[DFT (LDA)] rhombohedral Mn₃CaO₆ in R3, no. 146 (remark: doubtful: it includes the strain energy of another functional's geometry): formation energy = -2.26 eV per atom